First-principles data

Fe2Co (space group P-3m1, no. 164) (+2.4% biaxial strain parallel to (0001), zero out-of-plane strain) was studied in WC, where its total magnetic moment per atom equals 2.30 μB per atom.

Ta6WSi (space group Pm-3, no. 200) was studied in BEEF-vdW, where its cell volume per atom equals 17.5 Å³ per atom.